Simulation summary

GGA-PBE run on In3Y2Cd3 (P-6m2, hexagonal) finished: electronic density of states near the Fermi level (within about 0.2 eV) = 0.564 states/eV per atom